Calculated properties

Si(100)-(2×1):H, one H per surface dimer atom, reaction Si-H* + Sn(NMe2)4 → Si-Sn(NMe2)3* + HNMe2 (ligand exchange on a hydrogen-ended surface), surface supercell of 1.18 nm² / r2SCAN+rVV10 (remark: not checked against measurements) / E_a from the adsorbed state: 0.51 eV / saddle-point energy relative to the separated reactants: -0.14 eV / reverse barrier from the adsorbed products: 1.12 eV / overall energy barrier including desorption (largest rise from any state to a later one): 0.51 eV
α-quartz SiO2(0001) with a silanol number of 9.7 OH/nm² (all geminal), etch step (*O)SiCl3 + HF(g) → *OH + SiCl3F(g) (HF breaking the last Si-O back bond; once the site has reacted with 1 HCl), in-plane cell area of 1.44 nm² / rev-vdW-DF2//r2SCAN+rVV10 (remark: r2SCAN+rVV10 missed its lab check on barriers; a higher saddle may lie on the way) / E_a (from the adsorbed state): 1.24 eV / relative TS energy (separated reactants = 0): 0.83 eV / reverse barrier from the adsorbed products: 1.79 eV